Simulation summary

orthorhombic In3Sc5 (space group Cmmm)
functional: r2SCAN
remark: doubtful: it relaxed to a cell whose proportions differ from the given one's by over 8%
Debye characteristic temperature from elastic data: 241.8 K

trigonal Ga2B2As3Sb (space group P3m1)
functional: PBEsol
Debye characteristic temperature from elastic data: 321.3 K

monoclinic V2WTiC4 (space group C2/m)
functional: PBEsol
Debye characteristic temperature from elastic data: 810.8 K

orthorhombic Cu7Ru2 (space group Immm)
functional: r2SCAN
Debye characteristic temperature from elastic data: 403.0 K

trigonal ordered Cd0.25Hg0.5Zn0.25S (space group P3m1)
functional: AM05
Debye characteristic temperature from elastic data: 194.5 K

Ag3TlGa2Te6 (space group I-4)
functional: r2SCAN
Debye characteristic temperature from elastic data: 166.9 K

ZnPo (space group Fm-3m)
functional: PET-MAD-S 1.6 (machine-learned potential)
Debye characteristic temperature from elastic data: 222.2 K

Li2HgSiS2Se2 (space group Fmm2)
functional: HSE06
Debye characteristic temperature from elastic data: 246.1 K

monoclinic Sn4Cu2Co (space group C2/m)
functional: PBEsol
Debye characteristic temperature from elastic data: 301.2 K

monoclinic Hf2O3 (space group C2/m)
functional: PBEsol
Debye characteristic temperature from elastic data: 380.5 K

monoclinic Ga2Au2Ni3 (space group C2/m), constrained to the Pd3Au2Ga2 lattice
functional: r2SCAN
Debye characteristic temperature from elastic data: 130.9 K

rhombohedral ordered Hg0.5Mg0.5S (space group R3m)
functional: PBEsol
Debye characteristic temperature from elastic data: 211.4 K

rhombohedral MoLi6O6 (space group R-3)
functional: HSE06
Debye characteristic temperature from elastic data: 570.8 K

orthorhombic In6P4SbAs (space group C222)
functional: GFN1-xTB (tight binding)
Debye characteristic temperature from elastic data: 193.3 K

tetragonal VCaO2H (space group P4/mmm)
functional: SevenNet-l3i5 (machine-learned potential)
remark: doubtful: it relaxed to a cell whose proportions differ from the given one's by over 8%
Debye characteristic temperature from elastic data: 481.9 K

HfZrAg (space group P4/mmm)
functional: PET-MAD-S 1.6 (machine-learned potential)
Debye characteristic temperature from elastic data: 255.9 K

trigonal ordered Cd0.25Mg0.5Zn0.25S (space group P3m1)
functional: r2SCAN
Debye characteristic temperature from elastic data: 304.6 K

orthorhombic AgCoBa2N2 (space group Pmmm)
functional: PET-OMat-S (machine-learned potential)
Debye characteristic temperature from elastic data: 266.6 K

Pb4CdSeTe4 (space group I4/mmm)
functional: PBEsol
Debye characteristic temperature from elastic data: 182.3 K

Mg2Sc2Pd3Pt9 (space group Fmm2)
functional: PET-OMAD-S (machine-learned potential)
Debye characteristic temperature from elastic data: 310.7 K

Sm-type Li
functional: PBEsol
Debye characteristic temperature from elastic data: 348.1 K
experiment: Li (phase not stated): Debye temperature 344 K (low temperature limit)

rhombohedral LaKS2 (space group R-3m)
functional: r2SCAN
Debye characteristic temperature from elastic data: 286.6 K

orthorhombic In2NiAg3Au2 (space group Amm2)
functional: PBEsol
Debye characteristic temperature from elastic data: 203.8 K

trigonal SnCa2Te3 (space group P-3m1)
functional: r2SCAN
Debye characteristic temperature from elastic data: 235.9 K

monoclinic PbZrBa2O6 (space group C2/m)
functional: SevenNet-0 (machine-learned potential)
Debye characteristic temperature from elastic data: 365.6 K

tetragonal In2Ba3O5Se (space group P4/mmm)
functional: r2SCAN
Debye characteristic temperature from elastic data: 304.5 K

cubic Cd3V (space group Pm-3m), constrained to the NbCd3 lattice
functional: r2SCAN
Debye characteristic temperature from elastic data: 221.6 K

orthorhombic Zn2MgTe3 (space group Imm2)
functional: PBEsol
Debye characteristic temperature from elastic data: 206.4 K

YTlSeTe (space group P-6m2)
functional: PBEsol
Debye characteristic temperature from elastic data: 191.1 K

orthorhombic CrMo6Ta (space group Cmmm)
functional: HSE06
Debye characteristic temperature from elastic data: 448.1 K

Cu2MnCl4 (space group I-4)
functional: PBEsol
Debye characteristic temperature from elastic data: 141.8 K

Sc2AuTl (space group P4/mmm)
functional: optB88-vdW
Debye characteristic temperature from elastic data: 213.0 K